Calculated properties

According to r2SCAN+rVV10, ZnInAsTe (Pmn2_1) has a formation energy per atom of -0.4 eV/atom.